Task: estimate the r2SCAN meta-GGA result for the recoil ejection of H from the surface of clean Si(100)-p(2×2) buckled-dimer surface after addition of 0.8 HF per nm² (T = 0 K, cell area A = 1.18 nm², outward recoil ⊥ surface, H bound to 1 surface Si, height −0.07 Å relative to the topmost atom) (remark: this method missed its lab check on differences between elements' cohesive energies).
Answer: E_removal (neutral H to infinite separation, unrelaxed) 3.47 eV